Computed values

[r2SCAN+rVV10] Hf2MnSe3S3 (Cm): magnetic moment = 0.3 μB per atom
[r²SCAN] WCo3Si5 (I-4m2): lattice parameter a = 3.805 angstrom, length of lattice vector c = 16.33 angstrom, ρ_calc = 7.036 g cm⁻³, average nearest-neighbor distance ⟨d_NN⟩ = 2.326 angstrom, shortest W–neighbor distance in the first coordination shell = 2.342 angstrom, maximum first-shell W–neighbour separation r_max = 2.342 angstrom